Simulation summary

TaNb₈C₃P₅SBr [R3m, no. 160] by r²SCAN+D4 → calculated band gap 0.00 eV